First-principles data

DFT-HSE06 gives interstitial O near the interface of SiO2 on the polar faces of Al0.25Ga0.75N (2.4 Å into the Al0.25Ga0.75N from interface 2, the N face, (000-1), of Al0.25Ga0.75N against SiO2, bonded to 2 Al + 2 Ga at charge +2, bonded to 2 Al + 1 Ga at charge -2) (remark: one site in one model; a metastable level; includes a wider rearrangement of the stack; the defect moves or rebonds away from this site; its depth differs with its charge; this method missed its lab check; includes rebonding) a vertical charge transition level above the Al0.25Ga0.75N VBM (charge +1 → +2) of 0.06 eV, an E_relax after vertical transition (+1 → +2) of 1.59 eV and a total mass-weighted displacement, +2/+1 of 19.1 amu^½ Å.